Simulation summary

formula & system & theory & total spin population on the Ga atoms [electrons] & total spin population on the N atoms [electrons] & total spin population on the O atoms [electrons] \\
\hline
hexagonal GaN & O–vacancy complex (O_N–V_N), net charge +1, electron spin 1/2, roughly Cs local symmetry & DD-PBE0 on HSE06 geometries & 0.64 & 0.29 & 0.07 \\